Simulation summary

Crystal; Symmetry; Case; Method; Result
rhombohedral barium titanate; -; (10-10) biaxial strain, ε = +3%; PBEsol; "strain energy 13.58 meV per atom; mean biaxial stress (tension positive) 5.461 GPa"
Mg2ZnO3; Immm, no. 71; -; rigid-ion Morse (force field); cell volume per atom 9.4 Å³ per atom